First-principles data

Within AM05, CdSiPBi (I2_12_12_1) (+2.4% strain along [010], no Poisson relaxation) is found to have an energy relative to the unstrained cell of 3.612 meV/atom and a uniaxial stress, positive in tension of 1.871 GPa.
RuAl2 (I4/mmm) (-1.5% uniaxial strain along [110]) was studied in DFT-HSE06, where its energy relative to the unstrained cell equals 3.221 meV/atom and its uniaxial stress, positive in tension equals -5.083 GPa.
Ga2BN2P (Imm2) (+2% uniaxial strain along [001]) was studied in DFT-PBEsol, where its energy relative to the unstrained cell equals 3.331 meV/atom and its uniaxial stress, positive in tension equals 4.765 GPa.
Within DFT-PBEsol, Sr4SnTe5 (I4/mmm) (uniaxial strain ε = +1.5% along [001]) is found to have an energy relative to the unstrained cell of 2.061 meV/atom and a uniaxial stress, positive in tension of 1.214 GPa.
AlB4N5 (Imm2) (-1% biaxial strain parallel to (001)) was studied in DFT-r2SCAN, where its energy relative to the unstrained cell equals 3.178 meV/atom and its mean in-plane stress, positive in tension equals -7.230 GPa.
NbGaF6 (P312) (+0.8% biaxial strain in the (0001) plane) was studied in rMS-RPBEl, where its energy relative to the unstrained cell equals -0.239 meV/atom and its mean in-plane stress, positive in tension equals 0.095 GPa.
layered hexagonal MgMoN2 (+2% biaxial strain parallel to (0001)) was studied in optB88-vdW, where its energy relative to the unstrained cell equals 15.39 meV/atom and its mean in-plane stress, positive in tension equals 12.03 GPa.
Within DFT-PBEsol, zinc-blende cadmium sulfide (uniaxial strain ε = +2.4% along [111]) is found to have an energy relative to the unstrained cell of 3.103 meV/atom and a uniaxial stress, positive in tension of 1.713 GPa.
Nb2ZnC (P6_3/mmc) (+2% biaxial strain parallel to (10-10), zero out-of-plane strain) was studied in PET-OMat-S (machine-learned potential), where its energy relative to the unstrained cell equals 11.32 meV/atom and its mean in-plane stress, positive in tension equals 5.775 GPa.
Within MACE-MPA-0+D3(BJ) (machine-learned potential), Te2Se (R3m) (-3% biaxial strain parallel to (0001)) is found to have an energy relative to the unstrained cell of 11.09 meV/atom and a mean in-plane stress, positive in tension of -2.094 GPa.
ordered Mg0.5Cd0.5Te (R3m) (uniaxial strain ε = -1% along [0001]) was studied in DFT-r2SCAN, where its energy relative to the unstrained cell equals 0.568 meV/atom and its uniaxial stress, positive in tension equals -0.486 GPa.
Cd2Sc3InO8 (R-3m) (-3.6% biaxial strain parallel to (0001), zero out-of-plane strain) was studied in DFT-r2SCAN, where its energy relative to the unstrained cell equals 40.85 meV/atom and its mean in-plane stress, positive in tension equals -14.76 GPa.
ordered Mg0.2Cd0.8S0.4Se0.6 (Imm2) (+1.5% biaxial strain parallel to (001)) was studied in PET-OMat-S (machine-learned potential), where its energy relative to the unstrained cell equals 1.740 meV/atom and its mean in-plane stress, positive in tension equals 0.661 GPa.
Within PET-MAD-S 1.6 (machine-learned potential), Be6S5O (P31m) (+0.8% biaxial strain parallel to (0001)) is found to have an energy relative to the unstrained cell of 1.390 meV/atom and a mean in-plane stress, positive in tension of 2.085 GPa.
Within DFT-HSE06, VFeF6 (R-3) (+2% biaxial strain parallel to (0001)) (remark: doubtful: the cell's symmetry or starting geometry may have kept it from a lower structure) is found to have an energy relative to the unstrained cell of 6.679 meV/atom and a mean in-plane stress, positive in tension of -1.661 GPa.
Within rVV10, Sr2TeBr2 (R-3m) (uniaxial strain ε = +2.25% along [0001]) is found to have an energy relative to the unstrained cell of 0.960 meV/atom and a uniaxial stress, positive in tension of 0.366 GPa.
Within SevenNet-0 (machine-learned potential), PbCdSnS3 (P3m1) (-0.75% biaxial strain parallel to (0001)) is found to have an energy relative to the unstrained cell of 0.631 meV/atom and a mean in-plane stress, positive in tension of -0.556 GPa.
Within vdW-DF3-opt2, Mg2STe (P3m1) (-3% uniaxial strain along [0001]) is found to have an energy relative to the unstrained cell of 3.836 meV/atom and a uniaxial stress, positive in tension of -1.400 GPa.
Within DFT-PBEsol, strontium selenate (I4_1/a) (-0.75% biaxial strain parallel to (001)) is found to have an energy relative to the unstrained cell of 0.712 meV/atom and a mean in-plane stress, positive in tension of -1.122 GPa.
Ga2AlN3 (I-4m2) (+1.6% strain along [110], no Poisson relaxation) was studied in PET-OMAD-S (machine-learned potential), where its energy relative to the unstrained cell equals 2.389 meV/atom and its uniaxial stress, positive in tension equals 4.276 GPa.
ordered Ga0.75Al0.25P0.25As0.75 (Pmm2) (uniaxial strain ε = +0.75% along [010]) was studied in DFT-PBEsol, where its energy relative to the unstrained cell equals 0.444 meV/atom and its uniaxial stress, positive in tension equals 0.857 GPa.
Cd3ZnS3Te (P3m1) (-1.5% biaxial strain in the (0001) plane) was studied in DFT-PBEsol, where its energy relative to the unstrained cell equals 3.228 meV/atom and its mean in-plane stress, positive in tension equals -1.378 GPa.
ordered Sc0.25Ga0.25Al0.5N (Pmm2) (+1.5% biaxial strain parallel to (001)) was studied in DFT-r2SCAN, where its energy relative to the unstrained cell equals 3.271 meV/atom and its mean in-plane stress, positive in tension equals 3.044 GPa.
Within DFT-PBEsol, Fr2NbOF5 (I4mm) (uniaxial strain ε = -3% along [100]) is found to have an energy relative to the unstrained cell of 0.850 meV/atom and a uniaxial stress, positive in tension of -0.401 GPa.
Within rVV10, GeSe2 (I-42d) (+3% biaxial strain in the (110) plane, other dimensions held) (remark: doubtful: it relaxed to a cell whose proportions differ from the given one's by over 8%) is found to have an energy relative to the unstrained cell of 8.974 meV/atom and a mean in-plane stress, positive in tension of 1.650 GPa.
ordered Sn0.25Ge0.75O (P1) (+0.75% biaxial strain parallel to (001)) was studied in r²SCAN+rVV10, where its energy relative to the unstrained cell equals 0.399 meV/atom and its mean in-plane stress, positive in tension equals 0.514 GPa.
ordered Ba0.5Sr0.5AgP (P-3m1) (-3.6% biaxial strain parallel to (0001)) was studied in PET-MAD-S 1.6 (machine-learned potential), where its energy relative to the unstrained cell equals 29.26 meV/atom and its mean in-plane stress, positive in tension equals -5.504 GPa.
magnesium orthosilicate (Cmc2_1) (+2.4% biaxial strain parallel to (001)) was studied in SevenNet-l3i5 (machine-learned potential), where its energy relative to the unstrained cell equals 9.585 meV/atom and its mean in-plane stress, positive in tension equals 6.756 GPa.
zinc-blende HgSe (F-43m) (+2% biaxial strain in the (110) plane) was studied in PET-OMat-S (machine-learned potential), where its energy relative to the unstrained cell equals 5.243 meV/atom and its mean in-plane stress, positive in tension equals 1.346 GPa.
ordered In0.25Al0.75Sb (P3m1) (+2% biaxial strain parallel to (11-20)) was studied in DFT-r2SCAN, where its energy relative to the unstrained cell equals 8.263 meV/atom and its mean in-plane stress, positive in tension equals 2.109 GPa.
hexagonal gallium(II) sulfide (uniaxial strain ε = +0.75% along [0001]) was studied in rev-vdW-DF2, where its energy relative to the unstrained cell equals 0.047 meV/atom and its uniaxial stress, positive in tension equals 0.226 GPa.
Sr3Ti2SnO9 (P-3m1) (uniaxial strain ε = -2.4% along [11-20]) was studied in rigid-ion Morse (force field), where its energy relative to the unstrained cell equals 5.792 meV/atom and its uniaxial stress, positive in tension equals -6.262 GPa.